compound, symmetry, system, theory, remark, result
intermediate in the aqueous cleavage of the Si-O bond of Si(OH)3-OPO(OH)2 (a cluster model of phosphosilicate glass) by two HF, -, "3 further explicit waters, etchant at 1 mol/L, its parts already together, associative path; at this point: adduct", B3LYP-D4/C-PCM, -, Si-O distance (bond to the leaving group) 1.782 Å; Si-F distance (new bond) 1.702 Å; angle between the new bond and the bond to the leaving group 179 degrees
"coherent, periodic (111) multilayer of perovskite-phase BaTiO3 and BaZrO3", -, "2 and 2 cation planes in turn, stress-free, space group Cm", r²SCAN+rVV10, not checked against measurements, share of O in the valence band edge 0.99; share of Ti in the conduction band edge 0.80; share of Zr in the conduction band edge 0.14
[Hg(C6H5N3)(H2O)5]²⁺ = [Hg(C6H5N3)(OH)(H2O)]⁺ + 3 H2O + H⁺ (aqueous), -, "ligand, in any protonation state: benzotriazole", ωB97M-V/SMD//B3LYP-D4 with 12 explicit outer waters, this method missed its lab check; the method's mean absolute error on like measurements is 1.6 log units, pKa at 25 °C 4.5; standard Gibbs energy of reaction at 25 °C 25.9 kJ/mol
wurtzite AlN, -, "pair made of a substitutional calcium impurity at the aluminum site and a substitutional sulfur impurity at the nitrogen site (Ca(Al)–S(N)), charge +1, spin 1/2, about Cs symmetry, nucleus: Al with 4 N at 1.87 to 1.90 Å, 4.51 Å from the atom with the most spin, mean of 2 alike", DD-PBE0 on HSE06 geometries, -, quadrupole coupling eQVzz/h of ²⁷Al -3.08 MHz; net spin on the atom (in its Voronoi cell) 0.005 electrons
amorphous Ga-Zn-O with Ga:Zn = 1:1, -, "O atom (bonded to 2 Ga and 1 Zn; 3.28 Å from the defect) at an O vacancy (charge +2; the missing O was bonded to 2 Ga and 1 Zn; nearest metals Zn at 2.5 Å, Ga at 2.9 Å, Ga at 2.9 Å, Zn at 2.9 Å and Ga at 3.1 Å)", HSE06 on r²SCAN geometries, "such values missed their lab check; a learned potential made the glass; includes a lasting rearrangement of the glass; the sign means little, as η is near 1", quadrupole coupling C_Q of ¹⁷O -5.41 MHz
Si dangling bond (backed by three Si) with added SH near the HfSiO4/Si(001) interface, -, "0.6 Å inside the Si from interface 2, where its bottom (001) surface meets HfSiO4", HISS, one site in one model; shallow levels aren't counted; a lower structure may be missing; its depth differs with its charge, stable charge across the gap of Si 0.00 e
"amorphous mixed oxide of indium, gallium and zinc in the atomic proportions 1:3:6", -, "O atom (bonded to 1 In, 1 Ga and 1 Zn; 3.11 Å from the defect) at an O vacancy with one H 2.4 Å away (charge -1; as H on metal; the missing O was bonded to 2 In, 1 Ga and 1 Zn; the metals nearest to the vacant site are In at 1.7 Å, Ga at 1.9 Å, Zn at 2.3 Å, In at 2.6 Å and Zn at 3.4 Å)", r2SCAN meta-GGA, "not checked against measurements; a learned potential made the glass; it may ionize in a larger cell; metals trap two of the electrons, and in HSE06 such forms are almost never as stable as charge +1; without the cell's charged background, about 0.2 eV higher per unit of positive charge; with the core hole its sign may differ", initial-state O 1s binding-energy shift (relative to its element's mean in the defect-free film) -0.73 eV; initial-state O 1s binding-energy shift (relative to the same atom without the defect) -0.04 eV
"substitutional Si on Ru sites at the RuAl(110)/TaN(0001) interface (WC-type TaN, Ta-terminated)", -, "substituting on the most compressed Ru site, one solute atom per 1.51 nm², matched at 6:10 surface cells, rotated by 24.7°, TaN strained by 1.6% and -0.5%", r2SCAN meta-GGA, "not checked against measurements; an idealized interface, with no sites tried inside the TaN; a lower, rearranged form isn't counted", segregation energy from a substitutional site in bulk RuAl (negative if bound) 0.60 eV
Ge4SeS3, "P-1, No. 2", "substitutional zirconium impurity at the germanium site (Zr(Ge)), chemically ordered alloy, 2i position bonded to 2 sulfur and 1 selenium atoms at 2.48 Å on average, referenced to the pure elemental phases", HSE06 hybrid DFT, a hybrid suits this metal reservoir poorly; not checked against measurements, formation energy with Fermi level in mid gap -1.86 eV; most stable charge with Fermi level in mid gap 1 e; formation energy with Fermi level at valence band top (charge +2) -3.30 eV; formation energy with Fermi level at valence band top (charge +1) -2.68 eV; formation energy with Fermi level at valence band top (charge 0) -1.33 eV
the reaction Rh(cod)(Cp)* → Rh(Cp)* + cod* on Rh(211) precovered with 11.2 H per nm², -, "1.78 nm² cell, cod: 1,5-cyclooctadiene", harmonic transition-state theory on r²SCAN+rVV10//rev-vdW-DF2, "the same calculation in rev-vdW-DF2 missed its lab check on clean surfaces' barriers; DFT didn't follow the whole path; the slab's lower magnetic state isn't used; may be too fast, as any rise to the separated fragments isn't counted", "log10 of the reaction probability per collision from the gas (300 °C, if the layer doesn't block it) 0.0"
normal Al-O bond in the near-interface region of Al2SiO5 on GaN(0001), -, "1.1 Å into the amorphous Al2SiO5 from interface 2, the N face, (000-1), of GaN against Al2SiO5, total charge 0, reaction: Al-O + H2 → Al-H + H-O", r²SCAN+rVV10, one path at one site in one model; the bonds that change differ from those named; not checked against measurements, energy of the initial state relative to the neutral site alone and H2 in the gas 1.40 eV; energy of the transition state relative to the neutral site alone and H2 in the gas 2.68 eV
amorphous Ga-Zn oxide (Ga:Zn = 5:1), -, "Ga atom (bonded to 5 O; to 6 O without the defect; 2.39 Å from the defect) at interstitial H (charge -1; as a hydroxyl; nearest metals Zn at 2.3 Å, Ga at 2.3 Å, Ga at 2.4 Å, Ga at 2.7 Å and Ga at 3.0 Å)", LAK on r²SCAN geometries, such values missed their lab check; a learned potential made the glass; metals trap two of the electrons; includes a lasting rearrangement of the glass, quadrupole coupling C_Q of ⁷¹Ga -16.8 MHz